NbWRuC<sub>3</sub> (Cm, no. 8) | DFT (r2SCAN) | DOS near E<sub>F</sub> (about ±0.2 eV): 0.281 states/eV per atom | isotropically averaged Drude plasma energy: 3.022 eV | product of resistivity and electron mean free path, averaged over directions: 21.59 10⁻¹⁶ Ω m²
ZnNi<sub>2</sub>Cu<sub>3</sub> (P6/mmm, no. 191) | DFT-PBEsol | DOS near E<sub>F</sub> (about ±0.2 eV): 0.492 states/eV per atom | polycrystalline shear modulus in the Voigt-Reuss-Hill approximation: 65.17 GPa | modulus of elasticity (Hill average): 171.2 GPa | second-order elastic constant C<sub>11</sub>: 244.2 GPa | second-order elastic constant C<sub>12</sub>: 122.1 GPa | second-order elastic constant C<sub>13</sub>: 84.99 GPa
hcp Ir (P63/mmc) | vdW-DF-cx | DOS near E<sub>F</sub> (about ±0.2 eV): 1.171 states/eV per atom
C15 NbCr<sub>2</sub> (Fd-3m, no. 227), [110] axis strained uniaxially by +1.2% | DFT-PBEsol | DOS near E<sub>F</sub> (about ±0.2 eV): 1.159 states/eV per atom | total energy per atom referenced to zero strain: 1.134 meV atom⁻¹ | tension-positive uniaxial stress: 2.286 GPa
Pt<sub>2</sub>AgAu<sub>5</sub> (I4/mmm, no. 139), ε = -3% along [110], all other strain components zero | DFT (LDA) | DOS near E<sub>F</sub> (about ±0.2 eV): 0.428 states/eV per atom
ScRh<sub>2</sub>NiB (P4/mmm, no. 123), (110)-plane biaxial strain: +3%, cell clamped out of plane | TPSS | DOS near E<sub>F</sub> (about ±0.2 eV): 0.069 states/eV per atom
Li<sub>2</sub>RuIn (F-43m, no. 216) | hybrid DFT (HSE06) | DOS near E<sub>F</sub> (about ±0.2 eV): 0.397 states/eV per atom | mean carrier speed at the Fermi energy: 5.622 10⁵ m/s | polycrystalline shear modulus in the Voigt-Reuss-Hill approximation: 28.19 GPa | modulus of elasticity (Hill average): 75.81 GPa | second-order elastic constant C<sub>11</sub>: 96.45 GPa | second-order elastic constant C<sub>12</sub>: 73.78 GPa
RuNiSi<sub>2</sub> (P4mm, no. 99) | vdW-DF2 | DOS near E<sub>F</sub> (about ±0.2 eV): 0.506 states/eV per atom | mean carrier speed at the Fermi energy: 2.479 10⁵ m/s | isotropically averaged Drude plasma energy: 3.219 eV | ω<sub>p</sub> (basal plane): 2.894 eV | c-axis Drude plasma frequency: 3.787 eV | product of resistivity and electron mean free path, averaged over directions: 17.41 10⁻¹⁶ Ω m²
HfPdNi2Ge2 (P4mm), +2% biaxial strain in the (001) plane | WC | DOS near E<sub>F</sub> (about ±0.2 eV): 0.964 states/eV per atom
Hf<sub>4</sub>InAl (P-6m2, no. 187) | hybrid DFT (HSE06) | DOS near E<sub>F</sub> (about ±0.2 eV): 0.734 states/eV per atom
YB (Cmcm, no. 63) | GAM | DOS near E<sub>F</sub> (about ±0.2 eV): 0.652 states/eV per atom | mean carrier speed at the Fermi energy: 4.085 10⁵ m/s | isotropically averaged Drude plasma energy: 4.464 eV | product of resistivity and electron mean free path, averaged over directions: 11.99 10⁻¹⁶ Ω m²
La<sub>4</sub>Cu<sub>2</sub>O (I4/mmm, no. 139) | hybrid DFT (HSE06) | DOS near E<sub>F</sub> (about ±0.2 eV): 0.674 states/eV per atom | polycrystalline shear modulus in the Voigt-Reuss-Hill approximation: 22.72 GPa | modulus of elasticity (Hill average): 60.55 GPa | second-order elastic constant C<sub>11</sub>: 96.29 GPa | second-order elastic constant C<sub>12</sub>: 35.03 GPa | second-order elastic constant C<sub>13</sub>: 47.72 GPa
ScPt2Pb (Fm-3m), on the lattice of ScCo2Pb | DFT (LDA) | DOS near E<sub>F</sub> (about ±0.2 eV): 0.465 states/eV per atom | mean carrier speed at the Fermi energy: 6.684 10⁵ m/s
IrIn6 (P4/mmm), +3% biaxial strain in the (110) plane, other dimensions held | hybrid DFT (HSE06) | DOS near E<sub>F</sub> (about ±0.2 eV): 0.433 states/eV per atom | total energy per atom referenced to zero strain: 14.86 meV atom⁻¹ | mean in-plane stress σ<sub>∥</sub> (positive = tensile): 2.897 GPa
NbF<sub>2</sub>Cl<sub>2</sub> (P2/c, no. 13), P = 4.5 GPa | DFT (LDA) | DOS near E<sub>F</sub> (about ±0.2 eV): 0.962 states/eV per atom
WMoRu<sub>3</sub>Ag<sub>3</sub> (Amm2, no. 38) | HISS | DOS near E<sub>F</sub> (about ±0.2 eV): 0.374 states/eV per atom
Mo<sub>2</sub>PtNi (I4/mmm, no. 139) | WC | DOS near E<sub>F</sub> (about ±0.2 eV): 1.028 states/eV per atom | mean carrier speed at the Fermi energy: 3.560 10⁵ m/s
BaRh<sub>2</sub>Si (R-3m, no. 166) | DFT-PBEsol | DOS near E<sub>F</sub> (about ±0.2 eV): 0.464 states/eV per atom | mean carrier speed at the Fermi energy: 4.369 10⁵ m/s | polycrystalline shear modulus in the Voigt-Reuss-Hill approximation: 24.69 GPa | modulus of elasticity (Hill average): 66.43 GPa | second-order elastic constant C<sub>11</sub>: 140.9 GPa | second-order elastic constant C<sub>12</sub>: 55.67 GPa
Ti<sub>4</sub>C (I4<sub>1</sub>/amd, no. 141), in the V<sub>4</sub>C lattice | vdW-DF3-opt2 | DOS near E<sub>F</sub> (about ±0.2 eV): 0.951 states/eV per atom
YAg2Zn2 (I4/mmm) | DFT (r2SCAN) | DOS near E<sub>F</sub> (about ±0.2 eV): 0.494 states/eV per atom
Sr3MgAg2 (P4/mmm) | AM05 | DOS near E<sub>F</sub> (about ±0.2 eV): 0.857 states/eV per atom
C49 HfSi2 (Cmcm), at 16 GPa | DFT (r2SCAN) | DOS near E<sub>F</sub> (about ±0.2 eV): 0.166 states/eV per atom
MgSc<sub>2</sub>Ni (P4/mmm, no. 123) | hybrid DFT (HSE06) | DOS near E<sub>F</sub> (about ±0.2 eV): 0.553 states/eV per atom | mean carrier speed at the Fermi energy: 5.547 10⁵ m/s | polycrystalline shear modulus in the Voigt-Reuss-Hill approximation: 37.07 GPa | modulus of elasticity (Hill average): 93.94 GPa | second-order elastic constant C<sub>11</sub>: 147.8 GPa | second-order elastic constant C<sub>12</sub>: 28.06 GPa
Zr<sub>5</sub>Ru (Cmmm, no. 65), in the Nb<sub>5</sub>Ru lattice | SG4 | DOS near E<sub>F</sub> (about ±0.2 eV): 0.983 states/eV per atom
Ag<sub>2</sub>Pt<sub>5</sub> (I4/mmm, no. 139), in the Ag<sub>2</sub>Ru<sub>5</sub> lattice | vdW-DF2 | DOS near E<sub>F</sub> (about ±0.2 eV): 1.129 states/eV per atom
Ta<sub>8</sub>Pd (I4/mmm, no. 139) | DFT (r2SCAN) | DOS near E<sub>F</sub> (about ±0.2 eV): 0.703 states/eV per atom | polycrystalline shear modulus in the Voigt-Reuss-Hill approximation: 77.05 GPa | modulus of elasticity (Hill average): 205.7 GPa | second-order elastic constant C<sub>11</sub>: 302.1 GPa | second-order elastic constant C<sub>12</sub>: 161.1 GPa | second-order elastic constant C<sub>13</sub>: 161.8 GPa
SrZrCu2Zn2 (P-3m1) | DFT (r2SCAN) | DOS near E<sub>F</sub> (about ±0.2 eV): 0.630 states/eV per atom | isotropically averaged Drude plasma energy: 4.293 eV | ω<sub>p</sub> (basal plane): 5.077 eV | product of resistivity and electron mean free path, averaged over directions: 13.62 10⁻¹⁶ Ω m² | bulk resistivity × MFP, basal plane: 9.974 10⁻¹⁶ Ω m²
LaYRhPd (Amm2), on the lattice of LaYRhNi | r²SCAN+rVV10 | DOS near E<sub>F</sub> (about ±0.2 eV): 0.551 states/eV per atom | mean carrier speed at the Fermi energy: 4.977 10⁵ m/s
RuPt<sub>5</sub> (Cmmm, no. 65) | r²SCAN+rVV10 | DOS near E<sub>F</sub> (about ±0.2 eV): 1.444 states/eV per atom
LaTi2Ga2 (I4/mmm) | HSEsol | DOS near E<sub>F</sub> (about ±0.2 eV): 0.618 states/eV per atom | spin polarization P close to the Fermi level: -2.25 % | largest local magnetic moment (spin contribution): 1.059 Bohr magnetons
SrGaSi (P-6m2, no. 187) | OFR2 | DOS near E<sub>F</sub> (about ±0.2 eV): 0.349 states/eV per atom | mean carrier speed at the Fermi energy: 6.284 10⁵ m/s
Hf2TaSe4Te2 (P3m1) | HSE06+D3(BJ) | DOS near E<sub>F</sub> (about ±0.2 eV): 0.297 states/eV per atom